Computed values

HSE06 hybrid DFT gives Ba8Cd3Cu3Zn2 [P1] a computed bandgap energy of 0.0 eV.

HSE06 hybrid DFT gives NaZrPO5 [C2/c] (+3.6% biaxial strain in the (001) plane) a computed bandgap energy of 5.8 eV.